First-principles data

Task: estimate the optB88-vdW//r2SCAN+rVV10 result for the reaction O-H* + GaCl3 → O-GaCl2* + HCl on a-HfO2 with a surface OH coverage of 6.7 per nm² (1.19 nm² cell) (remark: r2SCAN+rVV10 missed its lab check on barriers; a lower path may exist; one patch of a glass that a learned potential made; the products lie above the transition state; the saddle covers only an earlier part of the step).
Answer: transition-state energy (relative to the separated reactants) -1.09 eV

Task: estimate the rev-vdW-DF2//r2SCAN+rVV10 result for the reaction MoCl5 → MoCl4* + Cl* at a full inhibitor layer of imidazole (bound by imidazole → C3H3N2* + ½ H2; 6.1 per nm²), less one molecule per cell, on clean W(110) surface (1.48 nm² cell) (remark: not checked against measurements; the inhibitors move aside, over an unknown barrier).
Answer: reaction energy (from the separated reactants to the adsorbed products) -3.05 eV

Q: What does optB88-vdW//r2SCAN+rVV10 give for the reaction Mo(CO)6 → MoC6O6(NH2)* (in which the surface's Si-N bond parts, with what it took from the surface in brackets) on NH2-terminated α-cristobalite SiO2(101) (4.9 NH2/nm²) (1.63 nm² cell) (remark: r2SCAN+rVV10 missed its lab check on barriers; the slab has a lower form; the surface is metastable, as it has a lower form)?
A: The activation barrier (from the adsorbed state) is 1.55 eV and the transition-state energy (relative to the separated reactants) is 0.92 eV.

Q: What does r2SCAN+rVV10 give for tricarbonyl(cycloheptatriene)molybdenum adsorbed on a full inhibitor layer of pyridine (bound by pyridine → C5H4N* + ½ H2; 4.5 per nm²) on clean TiN(100) surface (1.78 nm² cell) (remark: not checked against measurements; its electronic state is in doubt)?
A: The molecular adsorption energy (negative if bound) is -0.61 eV.